Computed values

We ran PBEsol on InAl3P2As2 (P3m1) and found that its enthalpy of formation is -0.4 eV atom⁻¹.